N2OSi2 (Cmc2_1), Rh(Si) center
functional: DFT (r2SCAN)
remark: the spin is unsure
m_loc(Rh), q = -4, PAW-sphere projection: 0.68 μ_B